Fe3RuSn4 (R3); PET-OMat-S (machine-learned potential) (remark: without LO-TO splitting); highest Γ-point phonon frequency: 234 1/cm
Ba2PSbTe6 (Fm-3m); MACE-MPA-0 (machine-learned potential) (remark: without LO-TO splitting); highest Γ-point phonon frequency: 198 1/cm